## melilite-type Y$_{2}$Be$_{2}$SiO$_{7}$
r²SCAN results
mean Bader basin volume (Y): 12.3 Å³
mean Bader basin volume (Be): 1.3 Å³
mean Bader basin volume (Si): 2.7 Å³
mean Bader basin volume (O): 13.7 Å³